cubic ZrN (zirconium nitride) in Fm-3m, No. 225, Oᵢ center, under 1 bar of O2, if no compound forms by DFT (r2SCAN) (remark: not checked against measurements; beyond the dilute limit, so only a formal value) => log10 of the oxygen solubility (atoms per host atom) at 100 °C 5.5, log10 of the oxygen solubility (atoms per host atom) at 400 °C 0.8, log10 of the oxygen solubility (atoms per host atom) at 800 °C -1.4
Nb4N3 in I4/mmm, interstitial O, O takes a site of N and pushes that atom out, under 1 bar each of H2O and H2, if no compound forms by r2SCAN+rVV10 on rescaled r2SCAN geometries (remark: not checked against measurements; the lowest interstitial has a host atom off its site, which may take a high barrier to reach; in the undisturbed crystal it would dissolve less, bind to vacancies more strongly and perhaps move faster; beyond the dilute limit, so only a formal value) => log10 of the oxygen solubility (atoms per host atom) at 100 °C 4.6, log10 of the oxygen solubility (atoms per host atom) at 400 °C 1.7, log10 of the oxygen solubility (atoms per host atom) at 800 °C 0.6